{"compound": "RbNaZn3O4", "space_group": "Cm", "method": "r2SCAN", "E above hull [meV atom⁻¹]": 8, "E_coh per atom [eV per atom]": 3.53, "density [g/cc]": 4.97}